First-principles data

* Zn2As2O7 in C2/c, Mo on As's site, site 8f at 0.07 0.48 0.87: r2SCAN with HSE06 band edges ZPL for capture of a valence-band hole (initial charge state 0) 3.20 eV, relaxation energy for hole capture in charge state 0 0.93 eV, mean energy of the phonons coupled to hole capture by a centre of charge 0 82 meV, Huang–Rhys factor (lower bound) for hole capture in the 0 charge state 11.3, classical activation energy for non-radiative capture of a hole by the defect with charge 0 1.40 eV, luminescence peak if a centre of charge 0 captures a hole radiatively 2.28 eV
* rhombohedral Na₃Sn₂ClF₆ in #167, H in an interstitial position: r2SCAN with HSE06 band edges ZPL for capture of a valence-band hole (initial charge state 0) 2.42 eV, relaxation energy for hole capture in charge state 0 1.24 eV, mean energy of the phonons coupled to hole capture by a centre of charge 0 40 meV, Huang–Rhys factor (lower bound) for hole capture in the 0 charge state 30.6, classical activation energy for non-radiative capture of a hole by the defect with charge 0 0.28 eV, luminescence peak if a centre of charge 0 captures a hole radiatively 1.18 eV